We ran DFT-PBEsol on Mn2CoPd6 [Fmmm] and found that its cell volume per atom is 13.9 Å3/atom.
When CuMoFe2Pt4 [P4/mmm] is calculated with TM, the magnetization M is 0.86 μB per atom.
When CoPtGa8 [Cmmm] (lattice parameters set to CoPtSn8 values) is calculated with N12, the DOS near EF (about ±0.2 eV) is 0.628 states/eV per atom.
When ZrGeO4 [I41/a] is calculated with mBJ, the electron band mass is 1.77 m₀.
When La4PtNi2Pd [Pmm2] is calculated with DFT-HSE06, the cell volume per atom is 24.4 Å3/atom.
We ran TASK on ZnO2 [P4_2/mnm] and found that its DOS near EF (about ±0.2 eV) is 0.768 states/eV per atom.
When V2GaGe [P6_3/mmc] is calculated with DFT (LDA) (remark: doubtful), the DOS near EF (about ±0.2 eV) is 0.896 states/eV per atom.
We ran SOGGA11 on ordered GaAs0.125P0.375Sb0.5 [C2] (lattice parameters set to Al8AsP3Sb4 values) (remark: doubtful) and found that its electron band mass is 0.14 m₀.
We ran RPA@r²SCAN on SnSiO4 [F-43m] and found that its enthalpy of formation is -2.18 eV/atom.
We ran vdW-DF2 on Pd3C [P6_322] and found that its cell volume per atom is 14.7 Å3/atom.
We ran HISS on Ca2Rh [I4/mcm] and found that its calculated E_gap is 0.00 eV.
When B2 CoFe [Pm-3m] is calculated with AM05 (remark: doubtful: it includes the strain energy of another functional's geometry), the enthalpy of formation is -0.02 eV/atom.
We ran PET-OMAD-S (machine-learned potential) on ordered Si0.5Sn0.5 [P6_3mc] and found that its cell volume per atom is 26.9 Å3/atom.
When In3Ga2As2Sb3 [Cm] is calculated with PET-OMAD-S (machine-learned potential), the frequency of the lowest Γ-point optical mode (negative values denote imaginary frequencies) is 37.86 cm^-1.
When Ce3Co2Zn2 [C2/m] (at 3 GPa) is calculated with DFT-r2SCAN, the cell volume per atom is 19.3 Å3/atom.
We ran PET-OMAD-S (machine-learned potential) on PtSi [C2/m] and found that its B0 is 167 GPa.
We ran MACE-MPA-0 (machine-learned potential) on Hf3RuRh2 [P4/mmm] and found that its Hill shear modulus is 48.06 GPa, its Young's modulus E in the Hill approximation is 131.7 GPa, its elastic stiffness coefficient c11 is 230.3 GPa, its elastic stiffness coefficient c12 is 141.7 GPa, its elastic stiffness coefficient c13 is 144.4 GPa and its elastic stiffness coefficient c33 is 203.3 GPa.
We ran DFT-PBEsol on Sc3RhCo2 [P4/mmm] and found that its a-axis length is 3.119 angstrom, its lattice parameter c is 9.325 angstrom, its ρ_calc is 6.510 g/cm^3 and its avg. NN distance rNN is 2.685 angstrom.
We ran DFT-r2SCAN on Nb3Cr2 [P4/mmm] and found that its cell volume per atom is 15.3 Å3/atom.
We ran DFT-PBEsol on Mg3Pd4Hg2 [P-3m1] and found that its cell volume per atom is 16.7 Å3/atom.
When MoSn3S6Se2 [Pm] is calculated with r²SCAN+rVV10 (remark: doubtful: it includes the strain energy of another functional's geometry), the enthalpy of formation is -0.52 eV/atom.
We ran vdW-DF3-opt2 on Sc3TiSn2N2 [P3m1] and found that its cell volume per atom is 16.1 Å3/atom.
When Pd3Si4 [R-3m] (biaxial ε∥ = -2.4%, (0001) plane) is calculated with DFT-r2SCAN, the a-axis length is 3.708 angstrom, the lattice parameter c is 27.21 angstrom, the ρ_calc is 6.638 g/cm^3, the avg. NN distance rNN is 2.486 angstrom, the shortest bond length from Si to its first coordination sphere is 2.469 angstrom and the d_max from Si to its first coordination shell is 2.543 angstrom.
We ran r²SCAN+D3(BJ)-ATM on Nb2TaC2 [C2/c] and found that its calculated E_gap is 0.00 eV.